Compound, Symmetry, Case, Functional, Remark, Result
Cs₂PdAuO₄, Amm2, "(010) slab, 7.8 Å slab", DFT-PBEsol, -, surface energy γ 0.17 J/m²
Pt₂Pd, I4/mmm, -, DFT-HSE06, -, N(E) within ~0.4 eV of EF 1.147 states/eV per atom
Zr₃Te, P4/mmm, "(110) slab, 7.8 Å slab", DFT-r2SCAN, -, average nearest-neighbor distance 3.027 Å; film thickness (nucleus to nucleus) 5.729 Å; separation of the closest pair of atoms 2.955 Å
Nb4ZnSnC2, P-6m2, "(11-20) surface, 6.3 Å film", DFT-PBEsol, -, surface energy γ 2.39 J/m²
Hf₂Sn₂S₃Se₅, P3m1, "neutral hafnium vacancy defect (next to 6 Se), 36-atom supercell, elemental reference states", PET-OMat-S+D3(BJ) (machine-learned potential), -, formation energy E_f 7.10 eV
Cu₂HgGeSe₃Te, Amm2, -, MN15, -, calculated band gap Eg 1.65 eV
RaPdO₂, Cmcm, "strontium replacing radium, doped with 12.5% strontium", DFT-HSE06, -, a 5.967 Å; b lattice parameter 9.217 Å; lattice parameter c 5.355 Å; ⟨d⟩ from the doped site to its 4 NNs 2.593 Å; atomic volume change ΔΩ/Ω0 -1.489 %
Sr₂CaPt₆PdB₂, P-1, "neutral platinum antisite on the boron site, 36-atom supercell, elemental reference states", PET-MAD-S 1.6 (machine-learned potential), -, formation energy E_f 3.64 eV
AgMnSe₂, P-3m1, "(11-20) slab, 3.8 Å slab", r²SCAN+rVV10, -, calculated band gap Eg 0.00 eV
CdI₂, R-3m, "free-standing 2D crystal, N = 3 layers", HSE06+D3, -, cleavage energy 0.14 J/m²
Na₂Li₂CaBi₂, R-3m, -, DFT-PBEsol, -, cell volume per atom 26.1 Å3/atom
Nb2Pt2Se3STe4, -, sheet, DFT-r2SCAN, -, formation enthalpy -0.51 eV per atom
PuOs₂Si₂, I4/mmm, "(100) slab, 4.1 Å slab", TM, doubtful, net magnetization 0.77 Bohr magnetons per atom
NbCoAl, Pnma, "(001) slab, 10.9 Å slab", DFT-PBEsol, -, surface energy γ 2.36 J/m²
Hf4ZnInN2, P-6m2, -, DFT (LDA), -, N(E) within ~0.4 eV of EF 0.335 states/eV per atom
BaNiO₃, P6₃mc, "aluminum replacing nickel, substituted fraction x = 1/6", GAM, -, total spin moment per cell 0.989 Bohr magnetons; maximum site-projected spin moment 0.089 Bohr magnetons